Calculated properties

At the SCAN level, a neutral antimony vacancy (V(Sb)) (site 5 of 6) in Al5InSb6 [Pm, #6] (24 atoms/cell) shows a computed gap between filled and empty levels of 0.000 eV.

According to DFT (PBEsol), In substituting for Zn in PbCd2ZnSe4 [Cm] (1 in 4) has a computed gap between filled and empty levels of 0.000 eV.

At the r²SCAN-L level, Bi substituting for Se in Ag2HgGeS2Se2 [Fmm2] (1 in 8) shows a computed gap between filled and empty levels of 0.000 eV.

According to DFT (r2SCAN), a neutral zinc-on-mercury antisite defect (Zn(Hg)) (site 1 of 3) in CdHg3Se5Zn [Imm2, #44] (30 atoms/cell) has a computed gap between filled and empty levels of 0.157 eV.

At the hybrid DFT (HSE06) level, chlorine at the oxygen position (Cl(O)) (3-fold site) in a sheet of MnMoO6Te (1 in every 24 substituted) (remark: not the ground state) shows a computed gap between filled and empty levels of 1.628 eV, a net spin moment of the cell of 21 μB and a largest spin moment on one atom of 4.392 μB.

According to r²SCAN+rVV10, bismuth at the antimony position (Bi(Sb)) in AsIn4P2Sb [P-4m2, #115] (1 in every 4 substituted) has a computed gap between filled and empty levels of 0.016 eV.

According to r²SCAN+D3(BJ)-ATM, Li substituting for Se (site 1 of 2) in GaSe [P-6m2] (1 in 16) has a computed gap between filled and empty levels of 0.000 eV.

At the r²SCAN+D3(BJ) level, gold at the cadmium position (Au(Cd)) in rock-salt cadmium selenide (1 in every 16 substituted) shows a computed gap between filled and empty levels of 0.000 eV.

According to hybrid DFT (HSE06), a neutral silver-on-gold antisite defect (Ag(Au)) in AgAuS4 [P2/c, #13] (24 atoms/cell) has a computed gap between filled and empty levels of 0.473 eV.

At the hybrid DFT (HSE06) level, Ge3Si2Sn2 [Cm, #8] (remark: doubtful: the run may have ended in a false, metastable or unconverged electronic or spin state) shows a computed gap between filled and empty levels of 0.197 eV.

According to DFT (r2SCAN), As8GaIn7 [I-4m2, #119] has a computed gap between filled and empty levels of 0.051 eV.

According to PBE0, sulfur at the fluorine position (S(F)) in Cl2FFeK [P4/mmm, #123] (1 in every 6 substituted) has a computed gap between filled and empty levels of 2.493 eV, a net spin moment of the cell of 1 μB and a largest spin moment on one atom of 3.796 μB.

According to WC, Ge11Si [Pm, #6] has a computed gap between filled and empty levels of 0.101 eV.

According to hybrid DFT (HSE06), phosphorus at the oxygen position (P(O)) (site 1 of 2) in ramsdellite titanium dioxide [Pnma, #62] (1 in every 16 substituted) has a computed gap between filled and empty levels of 0.928 eV, a net spin moment of the cell of 1 μB and a largest spin moment on one atom of 0.494 μB.

According to AK13, N16ReSi11 [P1, #1] has a computed gap between filled and empty levels of 0.880 eV.

At the optB88-vdW level, Cd2SSe [I41/amd] shows a computed gap between filled and empty levels of 0.000 eV.

According to DFT (PBEsol), a neutral antimony-on-indium antisite defect (Sb(In)) (site 3 of 5) in GaIn5P4Sb2 [P3m1, #156] (36 atoms/cell) has a computed gap between filled and empty levels of 0.000 eV.

At the LC-ωPBE level, neutral fluorine at an interstitial site (F(i)) in AtLaNiO6 [P312, #149] (27 atoms/cell) shows a computed gap between filled and empty levels of 5.784 eV, a net spin moment of the cell of 1 μB and a largest spin moment on one atom of 0.155 μB.

At the hybrid DFT (HSE06) level, vanadium at the silicon position in 3C-silicon carbide [F-43m, #216] (V doping level: 3.7%) shows a computed gap between filled and empty levels of 1.392 eV, a net spin moment of the cell of 1 μB and a largest spin moment on one atom of 1.009 μB.

According to vdW-DF-cx, neutral copper at an interstitial site (Cu(i)) in Cd7HgS7Se [R3m, #160] (48 atoms/cell) has a computed gap between filled and empty levels of 0.000 eV.

At the DFT (PBEsol) level, a neutral Si vacancy (site 1 of 2) in SnGe11Si2 [Cm] (42-atom cell) (remark: doubtful: the moment doesn't fit the electron count, so bands are partly filled on this k-mesh) shows a computed gap between filled and empty levels of 0.000 eV.

According to r²SCAN+D3(BJ)-ATM, tungsten at the silver position (W(Ag)) (5-fold site) in Ag6GeO8S [I4_1/amd, #141] (1 in every 12 substituted) (remark: doubtful: the moment doesn't fit the electron count, so bands are partly filled on this k-mesh) has a computed gap between filled and empty levels of 0.000 eV.

At the DFT (PBEsol) level, tantalum at the cadmium position (Ta(Cd)) in cadmium diarsenide [I4_122, #98] (1 in every 8 substituted) (remark: doubtful: the moment doesn't fit the electron count, so bands are partly filled on this k-mesh) shows a computed gap between filled and empty levels of 0.000 eV.

According to hybrid DFT (HSE06), Ge substituting for As (site 4 of 7) in In6GaAs7 [R3m] (14.3% Ge) has a computed gap between filled and empty levels of 0.000 eV.